At the r²SCAN+SOC level, the (100) surface of Y5SiSe5 (space group C2/m) (6.1 Å film) (remark: doubtful: it includes the strain energy of another functional's geometry) shows a surface energy of 1.3 J/m2.
At the DFT-PBEsol level, the AlAgCo$_2$ (11-20) surface (space group P3m1, No. 156) (6.7-Å-thick slab) shows a near-Fermi-level density of states (DOS, window half-width ≈ 0.2 eV) of 0.781 states/eV per atom, a spin polarization ratio near the Fermi energy of -49.72 % and a largest atomic spin magnetic moment of 1.887 Bohr magnetons.
At the DFT-PBEsol level, the Ag$_2$Pt$_3$ (10-11) surface (space group R-3m, No. 166) (4.8-Å-thick slab) shows an E$_{vac}$ − E$_F$ of 5.3 eV.
At the HISS level, Sr2IrCuO6 (space group I4/m) (remark: not the ground state) shows a largest atomic spin magnetic moment of 1.565 Bohr magnetons.
At the DFT-PBEsol level, the (100) surface of Pd7CuP2 (space group I4/mmm) (3.9 Å film) shows an E$_{vac}$ − E$_F$ of 4.8 eV.
At the DFT-PBEsol level, Ni$_4$CoFe$_5$ (space group P4/mmm, No. 123) shows a B$_0$ of 207 GPa.
According to RS-DDH, a Mg$_{\mathrm{Zn}}$ center in ZnCd$_2$SSe$_2$ (space group Cmc2$_1$, No. 36) (substitution level 1/6) has a theoretical largest energy gap near the Fermi level of 2.149 eV and a theoretical energy gap between occupied and unoccupied states of 2.149 eV.
At the PBEsol+DMFT level, ZnPd$_2$Pt$_5$ (space group Pbam, No. 55) shows a largest persistent d-electron local moment in the paramagnet of 0.078 Bohr magnetons and a largest unscreened (instantaneous) d-shell local moment of 0.738 Bohr magnetons.
At the DFT-HSE06 level, Rb$_4$O$_8$ICl$_3$ (space group Imm2, No. 44) shows a mixing enthalpy with respect to Cmcm RbO$_2$Cl and Cmcm RbO$_2$I of 8.310 meV atom⁻¹.
According to r²SCAN+SOC, Sr8MgIn2 (space group Immm) has a near-Fermi-level density of states (DOS, window half-width ≈ 0.4 eV) of 0.795 states/eV per atom.
According to DFT-HSE06, AgRbO$_2$ (space group Pmmm, No. 47) has a theoretical largest energy gap near the Fermi level of 2.318 eV and a theoretical energy gap between occupied and unoccupied states of 2.318 eV.
According to DFT-r2SCAN, vanadium replacing Sr in SnSr$_2$O$_4$ (space group Cmce, No. 64) (8.33% V substitution) has a total spin magnetic moment of the cell of 3 Bohr magnetons.
At the DFT (LDA) level, GaNiSi$_2$O$_6$ (space group R3, No. 146) shows a near-Fermi-level density of states (DOS, window half-width ≈ 0.4 eV) of 0.311 states/eV per atom, a spin polarization ratio near the Fermi energy of -78.92 % and a largest atomic spin magnetic moment of 1.127 Bohr magnetons.
At the PET-OMAD-S (machine-learned potential) level, a Pt$_{\mathrm{Pd}}$ center in Sn$_3$Ag$_5$Au$_3$Pd (space group P3m1, No. 156) (substitution level 1/4) shows a ΔE$_{sub}$ of 0.2 eV.
According to vdW-DF3-opt1, the (101) surface of Zr4NbGa3 (space group I4/mcm) (11.7 Å film) has an E$_{vac}$ − E$_F$ of 3.9 eV.
According to SevenNet-l3i5 (machine-learned potential), the Cd$_3$BeS$_2$Te$_2$ (11-20) surface (space group R3m, No. 160) (4.2-Å-thick slab) has a surface energy of 0.2 J/m2.
According to DFT-r2SCAN, the ZnYMg (10-10) surface (space group P-62m, No. 189) (12.9-Å-thick slab) has an average nearest-neighbour interatomic distance of 2.874 Å, a slab thickness d between the centres of the outermost atoms of 11.51 Å and a shortest interatomic contact of 2.764 Å.
According to SevenNet-l3i5 (machine-learned potential), the PdFeP (100) surface (space group P4/nmm, No. 129) (5.4-Å-thick slab) has a surface energy of 1.5 J/m2.
According to HSEsol, CoNi5 (space group Cmmm) has a net magnetic moment μ of 1.0 μB/atom.
According to DFT-HSE06, a Li$_{\mathrm{Tl}}^{×}$ center in TlLiNa$_2$Cl$_6$ (space group R3, No. 146) (40-atom supercell, referenced to the pure elements) (remark: doubtful: it includes the strain energy of another functional's geometry) has a defect formation energy of 0.8 eV.
At the DFT-PBEsol level, a film, in (0001) orientation, of Ca (ca. 13 Å thick, outermost calcium exchanged for lanthanum) shows an average nearest-neighbour interatomic distance of 3.740 Å, a height difference Δz between the highest and lowest atoms of 9.245 Å and a distance from a substituent to the closest unsubstituted atom of the slab of 3.740 Å.
At the r²SCAN+rVV10 level, the InZr$_2$ (001) surface (space group C2/m, No. 12) (6.9-Å-thick slab) shows an E$_{vac}$ − E$_F$ of 3.7 eV.
According to HISS, a film, in (100) orientation, of SnRuCa (roughly 9 angstroms thick, using the ordered phase's crystallographic axes) has a theoretical band gap of 0.0 eV.
At the PET-OMat-S (machine-learned potential) level, a Cd$_{\mathrm{Ca}}$ center (4-fold site) in Sn$_3$Ca$_5$H (space group Fmmm, No. 69) (substitution level 1/20) shows a ΔE$_{sub}$ of 0.8 eV.
According to PET-OMat-S (machine-learned potential), the PdRh$_2$Ru (11-20) surface (space group R-3m, No. 166) (5.4-Å-thick slab) has a surface energy of 2.3 J/m2.
At the HISS level, the CoMoNb$_2$ (110) surface (space group Fm-3m, No. 225) (4.4-Å-thick slab) (remark: doubtful) shows an E$_{vac}$ − E$_F$ of 4.5 eV.
According to DFT-PBEsol, an As$_{\mathrm{Cd}}$ center in CdSe (space group Fm-3m, No. 225) (substitution level 1/16) (remark: doubtful) has a ΔE$_{sub}$ of 0.6 eV.
According to DFT-r2SCAN, an Au$_{\mathrm{Mn}}$ center in thortveitite-type Mn$_2$P$_2$O$_7$ (substitution level 1/8) (remark: not the ground state) has a lattice parameter a of 6.691 Å, a b-axis lattice constant of 8.605 Å, a lattice constant c of 4.536 Å, an average nearest-neighbor distance at the 6-coordinate dopant site of 2.449 Å and a volumetric strain based on volume per atom of 0.890 %.
At the DFT-HSE06 level, the OsCs$_2$Cl$_5$Br (100) surface (space group I4mm, No. 107) (3.6-Å-thick slab) shows a net magnetic moment μ of 0.2 μB/atom.
According to DFT-PBEsol, a (11-20) film of CaLa2Ir (about 8 Å thick (on the ordered crystal's own axes), with Sr for the outermost Ca) has a near-Fermi-level density of states (DOS, window half-width ≈ 0.2 eV) of 1.181 states/eV per atom.
According to HISS, a P$_{\mathrm{S}}$ center (next to 3 Pt) in a sheet of Pt$_3$VS$_2$Se$_6$ (substitution level 1/6) has a theoretical largest energy gap near the Fermi level of 0.820 eV, a theoretical energy gap between occupied and unoccupied states of 0.820 eV, a total spin magnetic moment of the cell of 2 Bohr magnetons and a largest atomic spin magnetic moment of 1.329 Bohr magnetons.
At the r²SCAN+rVV10 level, CuY$_3$SiS$_7$ (space group P6$_3$, No. 173) shows a theoretical largest energy gap near the Fermi level of 2.034 eV and a theoretical energy gap between occupied and unoccupied states of 2.034 eV.